Calculated properties

triclinic Gd2NBr3 [P-1], temperature: 300 K by r²SCAN+rVV10 -> median v_g (heat carriers, highest-κ direction) 1.6 km s⁻¹, median relaxation time of heat-carrying phonons along the highest-κ direction 3.4 ps
tetragonal Ag2CdSiTe4 [I-42m] by r²SCAN+SOC (remark: The undoped crystal's own electrons and holes change the coefficient by 10 μV/K or more up to 10¹⁸ per cm³ at 600 K and up to 10¹⁹ at 900 K, and the second set's often at heavier doping and lower temperature too. Those values, of which some even have their sign reversed, hang on the gap, and on giving electrons and holes the same relaxation time. r2SCAN usually makes a gap too narrow. HSE06 gives these bands a gap of 0.90 eV) -> 300 K thermoelectric power (TEP) without doping -561 uV/K, 600 K thermoelectric power (TEP) without doping -304 uV/K, 900 K thermoelectric power (TEP) without doping -208 uV/K
monoclinic Bi2(SeO4)(TeO3)2 [C2/c] by hybrid DFT (HSE06) -> ε_inf 4.07, optical index n 2.02, optical birefringence 0.149, reflectivity below the band gap 0.114, electronic polarizability 28.2 Å³ per formula unit
tetragonal CrZrNbO6 [P42nm] by r²SCAN+U and HSE06 -> elastic constant C11 275 GPa, elastic constant C12 190 GPa, elastic constant C13 155 GPa, elastic constant C33 454 GPa, elastic constant C44 102 GPa, elastic constant C66 210 GPa
Ba2AuSe [Pmmn] by r²SCAN+rVV10 -> per-axis rms displacement of Ba atoms from equilibrium at 0 K 0.042 Å, per-axis rms displacement of Au atoms from equilibrium at 0 K 0.042 Å, per-axis rms displacement of Se atoms from equilibrium at 0 K 0.048 Å
Ag2MgSiTe4 [I-42m] by r²SCAN+rVV10 -> vibrational Helmholtz free energy at 50 K 24 meV atom⁻¹, vibrational Helmholtz free energy at 100 K 16 meV atom⁻¹, vibrational Helmholtz free energy at 200 K -12 meV atom⁻¹, vibrational Helmholtz free energy at 298 K -51 meV atom⁻¹, vibrational Helmholtz free energy at 600 K -214 meV atom⁻¹, vibrational Helmholtz free energy at 1000 K -490 meV atom⁻¹
orthorhombic CrWO4 [Cmmm] by PBEsol+U -> frequency of the highest polar LO mode 790 cm⁻¹
AgInS2 [Pna21] by DFT (r2SCAN) (remark: signs depend on the cell's orientation) -> purely electronic Pockels coefficient r33 -1.38 pm/V, purely electronic Pockels coefficient r23 0.55 pm/V, purely electronic Pockels coefficient r13 0.52 pm/V, purely electronic Pockels coefficient r51 0.51 pm/V, purely electronic Pockels coefficient r42 0.54 pm/V
monoclinic BaPd(SeO3)2 [C2/c] by DFT (r2SCAN) -> ε_inf 3.61, ε_0 − ε_∞ 4.20, optical index n 1.90, optical birefringence 0.350, reflectivity below the band gap 0.096, electronic polarizability 19.2 Å³ per formula unit
rhombohedral K3Ag3As2 [R-3m] by r²SCAN+rVV10 -> potassium phonon band centre 105 cm⁻¹, silver phonon band centre 98 cm⁻¹, arsenic phonon band centre 141 cm⁻¹
orthorhombic K2TiF5 [Pnma] by r²SCAN+U (remark: without LO-TO splitting) -> top zone-centre optical mode 585 cm⁻¹
orthorhombic RbCdCl3 [Pnma] by r²SCAN+rVV10 -> per-axis rms displacement of Rb atoms from equilibrium at 298 K 0.150 Å, per-axis rms displacement of Cd atoms from equilibrium at 298 K 0.136 Å, per-axis rms displacement of Cl atoms from equilibrium at 298 K 0.139 Å
ThCr2Si2 [I4/mmm] by DFT (PBEsol) -> Drude plasma frequency for carriers of each spin separately 1.7 eV, N(E_F) per spin 0.53 per eV per atom, spin-resolved e–ph coupling parameter, either spin 0.56, λ_tr (each spin) 0.57
orthorhombic YPS [Pnma], temperature: 300 K by DFT (r2SCAN) -> lattice thermal conductivity κ_L of an individual 100 nm crystallite along the a axis 5.2 W/m-K, intragrain lattice thermal conductivity along b for a grain size of 100 nm 6.6 W/m-K, c-axis lattice thermal conductivity of a single 100 nm grain 2.4 W/m-K
monoclinic HgBeTe2 [Cm] by r²SCAN+rVV10 -> mercury phonon band centre 64 cm⁻¹, beryllium phonon band centre 402 cm⁻¹, tellurium phonon band centre 114 cm⁻¹
trigonal La6MnGe2S14 [P3] by r²SCAN and PBEsol+U -> frequency of the highest polar LO mode 435 cm⁻¹